Calculated properties

r²SCAN run on β-Si3N4, Ge replacing Si paired with Ge replacing Si (Ge_Si–Ge_Si), charge -2, atom: Ge with 3 N at 1.95 to 2.00 Å, part of the defect finished: Bader charge of Ge (ground state) = 1.11 e
r²SCAN run on Ge on W's site in amorphous W4N, mean over sites (remark: a learned potential made the glass) finished: Bader charge of Ge = -0.50 e, Bader volume of Ge = 15.9 Å³, magnetic moment of Ge = 0 μB, distance from Ge to its nearest atom = 2.53 Å
r²SCAN run on an extra Ge atom in amorphous Ta3N5, charge +2, mean over cells' lowest sites (remark: a learned potential made the glass; charge or spin leaves the guest in some cells) finished: Bader charge of Ge = 1.67 e, net spin moment = 0.0 μB
r²SCAN run on tetragonal Ta4N5 (I4/m, no. 87), Ge replacing N (Ge_N), most favorable crystallographically distinct site finished: Bader charge of Ge = -0.64 e, magnetic moment of Ge = 0 μB, relaxation volume = 9.6 Å³, shortest Ge-Ta distance = 2.39 Å, shortest Ge-N distance = 2.59 Å
r²SCAN run on rutile GeO2 (P42/mnm, no. 136), O monovacancy paired with an interstitial H atom (V_O–H_i), charge +1, atom: Ge with 5 O at 1.79 to 1.86 Å, 2.1 Å from the defect (remark: the H fills the vacancy) finished: Bader charge of Ge (ground state) = 2.50 e, change in the Bader charge of Ge (from the perfect crystal) = -0.08 e
r²SCAN run on cubic HfN (Fm-3m, no. 225), Ge replacing N (Ge_N) finished: Bader charge of Ge = -1.82 e, magnetic moment of Ge = 0 μB, relaxation volume = 15.5 Å³, shortest Ge-Hf distance = 2.43 Å
r2SCAN on r2SCAN+rVV10 geometries run on Si(100)-(2×1), with one OH and one H on each dimer, and every OH on the same side of the row, Ge atom (in Cl3Ge; bonded to 3 Cl, and to Si of the surface) of reacted GeCl4 (split into Cl3Ge (on Si) and Cl (on Si)), coverage 0.85 per nm² (remark: the surface is metastable, as it has a lower form; includes a rearrangement of the slab; other products may be lower) finished: Bader charge of Ge (ground state) = 1.15 e, Bader charge of Ge (with the core hole, counting its charge) = 1.16 e, adsorbate's gain of Bader electrons with the core hole (which overstates the charge transfer) = 0.46
r²SCAN run on Nb4N3 (I4/mmm), Ge migration by the interstitial mechanism finished: Bader charge of Ge (at the transition state) = -0.85 e, magnetic moment of Ge (at the transition state) = 0 μB, relaxation volume (at the transition state) = 19.3 Å³, shortest Ge-Nb distance (at the transition state) = 2.24 Å, shortest Ge-N distance (at the transition state) = 2.75 Å
r2SCAN on r2SCAN+rVV10 geometries run on clean Ge(100)-p(2×2) with buckled dimers, surface Ge atom (bonded to 3 Ge, and to P of the adsorbate; 0.5 Å below the adsorbate-free surface's top heavy atom) beside reacted PCl3 (split into Cl2P (on Ge) and Cl (on Ge)), coverage = 0.78/nm2 (remark: other products may be lower) finished: Bader charge of Ge (ground state) = 0.15 e, Bader charge of Ge (with the core hole, counting its charge) = -0.20 e
r²SCAN run on an extra Ge atom in organosilicate glass (SiCOH) with one methyl group to each Si, charge 0, mean over cells' lowest sites (remark: the glass is a bond-switching model) finished: Bader charge of Ge = 1.25 e, net spin moment = 0.0 μB
r²SCAN run on germanium interstitial in amorphous TiN, optimized from starting points in the largest free-volume pockets, avg. over sites (remark: a learned potential made the glass) finished: Bader charge of Ge (at rest) = -0.26 e
r²SCAN run on added germanium atom in sp²-hybridized amorphous BN, 0 charge state, average over supercells (remark: the glass is a bond-switching model; the guest binds to a flaw of the glass in some cells) finished: Bader charge of Ge (at the start of migration) = 0.83 e, net spin moment (at the start of migration) = 0.0 μB, distance from Ge to its nearest atom (at the start of migration) = 2.01 Å, strain energy of the glass (at the start of migration) = 0.36 eV
r²SCAN run on 4H-SiC (P63mc), Ge on Si's site next to O on C's site, 4H polytype, charge +2, on the C site with 4 Si at 1.88 to 1.90 Å and the Si site with 4 C at 1.89 to 1.90 Å, atom: Ge with 3 C at 1.90 Å and 1 O at 2.24 Å, part of the defect finished: Bader charge of Ge (ground state) = 1.53 e